At the DFT (PBEsol) level, orthorhombic Cu3AsS3Se [Amm2] shows an energy of formation of -0.21 eV per atom. According to r2SCAN meta-GGA, monoclinic Ba2Zn2Sn [C2/c] has an energy of formation of -0.40 eV per atom. At the RPA@r2SCAN level, hexagonal VNi7 [P-6m2] (remark: doubtful: it includes the strain energy of another functional's geometry) shows an energy of formation of -0.05 eV per atom. At the MS-B86bl level, hexagonal LaRu3B2 [P6/mmm] shows an energy of formation of -0.39 eV per atom. At the DFT (PBEsol) level, hexagonal YCo2Mg3 [P6/mmm] shows an energy of formation of 0.16 eV per atom. At the DFT (PBEsol) level, trigonal LaCu3Sb2 [P-3m1] shows an energy of formation of -0.39 eV per atom. As measured, ZnTe (F-43m) has a formation enthalpy of -117.57 kJ/mol. According to HSE06 hybrid DFT, hexagonal ZnTe [P6_3/mmc] (remark: doubtful: it includes the strain energy of another functional's geometry) has an energy of formation of -0.26 eV per atom. According to HSE06 hybrid DFT, stannite-type Cu2ZnGeSe4 has an energy of formation of -0.49 eV per atom. According to HSE06 hybrid DFT, trigonal Ba3Fe2SnO9 [P-3m1] (remark: doubtful: it includes the strain energy of another functional's geometry) has an energy of formation of -2.04 eV per atom. At the DFT (PBEsol) level, Sc6TeO4 [C2/m] shows an energy of formation of -2.23 eV per atom. According to DFT (PBEsol), orthorhombic BaPd2Al5 [Immm] has an energy of formation of -0.62 eV per atom. According to PET-OMAD-S (machine-learned potential), trigonal Pb2Bi2S5 [P3m1] (P3m1 configuration, 36% heteroatomic pairs) (remark: doubtful: it includes the strain energy of another functional's geometry) has an energy of formation of -0.43 eV per atom. At the vdW-DF-cx level, trigonal Ga2TeSe [P-3m1] shows an energy of formation of -0.44 eV per atom. At the r2SCAN+D3(BJ) level, rhombohedral CuAg2PCl6 [R3] shows an energy of formation of -0.62 eV per atom. According to HSE06 hybrid DFT, trigonal MgGeZnSe3 [P3m1] has an energy of formation of -0.68 eV per atom. According to SCAN+rVV10, tetragonal LiNbPt2 [P4/mmm] has an energy of formation of -0.80 eV per atom.